DFT results

| Compound | Space group | Case | Method | Result |
|---|---|---|---|---|
| L10 MnIr | P4/mmm | - | r²SCAN+DMFT at 600 K with a fixed double counting | minimum of the magnetic-ion character at the VBM and at the CBM (DMFT, 0 if gapless or if the gap is set by a wide band) 0.00 %; average long-lived magnetic moment of the Mn atoms from DMFT 2.34 μB |
| Ta4Ni2C | Fd-3m | (111) surface, no spin | r²SCAN | surface formation energy 2.88 J/m^2 |